| Compound | Theory | Remark | Schottky barrier height for electrons [eV] | Schottky barrier height for holes [eV] |
|---|---|---|---|---|
| Im-3m Ta(110) on F-43m SiGe(110) | r2SCAN+rVV10 with HSE06 band edges | this method failed a lab check: a barrier's change between two metals on one substrate | 0.66 | 0.35 |
| I4/mmm MoSi₂(101)/C2/m Al₂O₃(100) Schottky contact | r2SCAN+rVV10 with HSE06 band edges | this method failed a lab check: a barrier's change between two metals on one substrate | 3.46 | 3.18 |